| Crystal | Symmetry | Case | Theory | Lattice thermal conductivity within one 100 nm grain (a) [W/(m K)] | Lattice thermal conductivity within one 100 nm grain (b) [W/(m K)] | Lattice thermal conductivity within one 100 nm grain (c) [W/(m K)] |
|---|---|---|---|---|---|---|
| sodium hexahydroxyplatinate (Na2Pt(OH)6) | P-3, no. 147 | at a temperature of 300 K | r2SCAN+rVV10 | 2.6 | 2.6 | 2.7 |
| CaCd2P2 | P-3m1, no. 164 | at a temperature of 300 K | r2SCAN | 2.2 | 2.2 | 1.6 |